First-principles data

* amorphous SiO2 with 4.1×10¹⁴ OH/cm², reaction O-[C3H9Si]* + MoO2Br2 → O-MoOBr2(O[C3H9Si])* at a full inhibitor layer of (dimethylamino)trimethylsilane (bound by SiMe3(NMe2) + H* → SiC3H9* + C2H7N; 2.8 per nm²), at a gas pressure of 10 Pa, in a 1.45 nm² simulation cell: transition-state theory on ωB97M-V//r2SCAN+rVV10 (remark: not checked against measurements; one patch of a glass that a learned potential made; the product can fall back, so it assumes a further step that takes 1 s; the slab has a lower form; with estimated vibrations) log10(r_net / s⁻¹) per site at 250 °C, competing reactions neglected -12.1, log10(r_net / s⁻¹) per site at 400 °C, competing reactions neglected -12.1, log10(r_net / s⁻¹) per site at 550 °C, competing reactions neglected -12.5
* 7-layer stack of BN in Ab Bc Ca Ab Bc Ca Ab stacking, stacking sequence read from the bottom up, capital letters denote anions: r2SCAN+rVV10 (remark: not checked against measurements) average electrostatic potential at the atoms of layer 2 relative to those of layer 1 (layers numbered from the bottom) 143.4 mV, charge transfer (CT) in electrons from lower layer 1 to upper layer 2 -3.27 ×10¹² cm⁻², average electrostatic potential at the atoms of layer 3 relative to those of layer 2 (layers numbered from the bottom) 126.8 mV, charge transfer (CT) in electrons from lower layer 2 to upper layer 3 -3.22 ×10¹² cm⁻², average electrostatic potential at the atoms of layer 4 relative to those of layer 3 (layers numbered from the bottom) 125.7 mV, charge transfer (CT) in electrons from lower layer 3 to upper layer 4 -3.24 ×10¹² cm⁻²
* wurtzite aluminum nitride (P63mc), complex formed by gallium incorporated on the aluminum sublattice and a missing nitrogen atom, net charge +1 e: r²SCAN (remark: such values missed their lab check) initial-state N 1s BE shift vs. the perfect crystal (avg. of 3 atoms, 2.4 Å from defect center) 0.70 eV, N 1s binding energy shift relative to defect-free bulk in the initial-state approximation (single atom 2.9 Å from the defect centre) 0.66 eV, initial-state N 1s BE shift vs. the perfect crystal (avg. of 2 atoms, 3.2 Å from defect center) 0.66 eV, initial-state N 1s BE shift vs. the perfect crystal (avg. of 2 atoms, 3.6 Å from defect center) 0.73 eV, initial-state N 1s BE shift vs. the perfect crystal (avg. of 2 atoms, 3.9 Å from defect center) 0.67 eV
* unmodified α-Al2O3(0001) surface, reaction Al(dmae)2* + Hdmae(g) → Al(dmae)3* + H* (on O) (dmae = 2-dimethylaminoethoxide) at a top Al atom (originally bonded to 3 O), 1.37 nm² slab cell: HSE06-D3(BJ)//r2SCAN+rVV10 (remark: not checked against measurements; a state may be metastable; crowded by its periodic images) ΔE of ligand uptake -1.73 eV